First-principles data

1. ε-GaSe(0001) covered by cubic SrPd2(111): r2SCAN+rVV10 minimum atom–atom distance between film and substrate 2.44 Å, interface dipole potential -0.99 eV